Computed values

GeBi$_{3}$SbTe$_{7}$ in P3m1, No. 156, (0001)-plane biaxial strain: -2.25% | rVV10 | hole effective mass (harmonic mean over directions) 0.094 m_e | strain-induced change in total energy 7.189 meV atom⁻¹ | average in-plane normal stress (+ tensile, − compressive) -1.536 GPa